First-principles data

| formula | symmetry | case | functional | remark | result |
|---|---|---|---|---|---|
| SiO₂(101) (α-cristobalite, 4.9 single silanols/nm²) | - | band of the rock of CH3 bonded to Si (the highest in wavenumber of 3 such; 3 modes per cell) at the reacting site before the step O-SiMe3* + Si2Cl6 → O-Si(SiCl3)Cl2* + SiMe3Cl (earlier: SiMe3(NMe2) binds at O-H and loses NMe2 as HNMe2; SiCl3 = trichlorosilyl), 1.6 nm² cell | DFT (PBEsol) | such values missed their lab check in r2SCAN+rVV10 | intensity-weighted average harmonic wavenumber 830 cm-1 |
| gaseous Mo(C2HF2N)(CO)5 (C2HF2N has SMILES [C-]#[N+]C(F)F) | - | from the crystal with space group P-1, 2 formula units per primitive cell, hypothetical packing copied from the Cr analogue | rev-vdW-DF2 | - | lowest harmonic vibrational frequency 3 cm-1 |
| amorphous InGaZnO4 with 6.9 OH per nm² | - | reaction O-H* + Si2H6 → O-SiH3* + SiH4 (first ligand exchange), 1.16 nm² cell | RPBE//r2SCAN+rVV10 | r2SCAN+rVV10 missed its lab check on barriers; one patch of a glass that a learned potential made | E_act (adsorbed reactants → TS) 1.40 eV; E(TS) − E(separated reactants) 1.63 eV; back-reaction barrier from the surface-bound products 2.09 eV; overall kinetic barrier (largest E_later − E_earlier over all pairs of states, counting desorption) 1.63 eV |
| ordered Mg₀.₅Zn₀.₅O | Pmc2₁ | Mn_Zn defect, an ordered alloy | DD-RSH-CAM | this method missed its lab check on levels | zero-phonon line (ZPL) for electron capture at q = +1 3.37 eV; lattice relaxation energy for electron capture by the +1 charge state 1.64 eV; average phonon energy for electron capture in charge state +1 83 meV; Huang–Rhys factor S (lower bound, electron capture, q = +1) 19.9; classical electron capture barrier for charge state +1 0.46 eV; PL peak position for radiative electron capture by the +1 charge state 1.73 eV |
| clean Co(0001) surface | - | Cl atom (bonded to 3 Co of the surface; one of 3 alike) of the adsorbed product of the step MoCl3* → MoCl2* + Cl* (earlier: MoCl5 dissociates at its bond to Cl, then the fragment gives Cl to the face), coverage 1.19 per nm² | RPBE ΔSCF on r2SCAN+rVV10 geometries | not checked against measurements; the product may have lower forms | BE(Cl 2p3/2) + Φ(adsorbate-free surface) − BE(Cl 2p3/2, Cl bonded to H in HCl gas) -4.00 eV |
| boron nitride (BN) | F4̄3m | Si_B defect, charge 0, spin 1/2, about C3v symmetry, nucleus: N with 4 B at 1.57 Å, 2.99 Å from the atom with the most spin, mean of 3 alike | hybrid DFT (HSE06) | this charge is never the stable one; the cell is far too small for this state | isotropic part of the nitrogen-14 hyperfine tensor 18.0 MHz; ¹⁴N dipolar HFCC A_dip (A∥ = A_iso + 2A_dip) 0.03 MHz; quadrupolar coupling constant CQ for nitrogen-14 0.23 MHz; electric field gradient asymmetry parameter 0.19; N↑ − N↓ in the atom's Voronoi cell 0.005 electrons; site-projected net spin of s character (PAW sphere) 0.005 electrons |
| amorphous Ga-Zn-O with Ga:Zn = 2:1 | - | Zn atom (bonded to 3 O; 3.02 Å from the defect) at an O vacancy (charge +2; the missing O was bonded to 2 Ga and 1 Zn; nearest metals Zn at 2.6 Å, Zn at 3.0 Å, Ga at 3.1 Å, Ga at 3.2 Å and Ga at 3.6 Å) | HSE06 on r2SCAN geometries | such values missed their lab check; a learned potential made the glass | ⁶⁷Zn quadrupole coupling constant (C_Q) 55.1 MHz |
| single bismuth adatom on a bare ZrN(100) surface | - | unreacted with the surface | r2SCAN+rVV10 | this method missed its lab check | energy required to remove the adatom from the surface to vacuum as a free atom 2.99 eV |
| bare RuAl(110) | - | ordered monolayer of the phosphonic acid C12H27O3P (R-PO(OH)2 → RPO3H* + ½ H2, R = dodecyl), 3.99 molecules per nm², 1 per cell | optB88-vdW on rev-vdW-DF2 geometries | this kind of calculation missed its lab check; r2SCAN+rVV10's magnetism here may be an artefact; such changes were mostly too negative; noisy by about 0.05 eV | work function change upon coating -1.77 eV |
| amorphous multicomponent oxide with In, Ga and Zn cations in a mole ratio of 1:1:2 | - | Ga atom (bonded to 4 O; 3.98 Å from the defect) at interstitial H (charge +1; as a hydroxyl; nearest metals In at 2.7 Å, In at 2.8 Å, Zn at 2.9 Å, Zn at 2.9 Å and Ga at 3.1 Å) | LAK on r2SCAN geometries | such values missed their lab check; a learned potential made the glass | NQCC C_Q for Ga-71 -12.3 MHz |
| bixbyite indium oxide | Ia3̄ | N_O-V_In, on the In site with 6 O neighbours at a mean 2.19 Å, net spin 1 μB at charge +3 and 0 μB at charge +2 | hybrid DFT (HSE06) | it has rearranged away from the named sites; one charge is never the lowest (negative U); the same atoms are lower as another defect; the host also self-traps holes; such barriers missed their lab check, and real ones can be far lower | ΔEb for hole capture, q = +2 (classical, from potential energy curves along the configuration coordinate) 0.14 eV |
| α-Al2O3 | R-3c | F on O's site next to Y on Al's site, charge 0, spin 1/2, about C1 symmetry, nucleus: F with 2 Al at 1.72 to 1.86 Å and 1 Y at 2.12 Å, part of the defect, 2.12 Å from the atom with the most spin | r2SCAN on HSE06 geometries | this charge is never the stable one; in a test radical the isotropic part was over 25% off the all-electron value | Fermi contact hyperfine constant for ¹⁹F 586 MHz; axial component b of the fluorine-19 hyperfine interaction (A∥ = a_iso + 2b) 84.1 MHz |